Ti2NbGe6 (C222), (001) slab, 6.7 Å film by r2SCAN meta-GGA → density of states within about 0.2 eV of the Fermi level 0.919 states/eV per atom
Pt2PdAu9 (P4/mmm), V_Au^0 defect (site 1 of 4), 24-atom cell, from the pure elements by r2SCAN+SOC (remark: doubtful: it includes the strain energy of another functional's geometry) → formation energy 1.0 eV
Zn4Se3Te (Pmm2), Bi_Te defect, 1 in 4 by DFT-LDA (remark: doubtful) → net spin moment of the cell 0.232 μB, largest spin moment on one atom 0.033 μB
Ba2SrCaSe4 (P2/m), As_Se defect (next to 3 Ba, 2 Ca and 1 Sr), 1 in 24 by r2SCAN+D3(BJ)-ATM → net spin moment of the cell 1 μB, largest spin moment on one atom 0.598 μB
Y2Cu3GaGe4 (C222) by r2SCAN meta-GGA → density of states within about 0.4 eV of the Fermi level 0.198 states/eV per atom
VRh (P4/mmm), (110) surface, 3.8 Å film by DFT (PBEsol) → surface energy 2.9 J/m2
Cd2Hg2ZnS5 (Cm), (010) slab, 8.1 Å film by PET-OMAD-S (machine-learned potential) → surface energy 0.3 J/m2
Mg2RhGa (P6_3/mmc), Ga_Rh^0 defect, 32-atom cell, from the pure elements by HSE06 hybrid DFT (remark: doubtful: it includes the strain energy of another functional's geometry) → formation energy 0.8 eV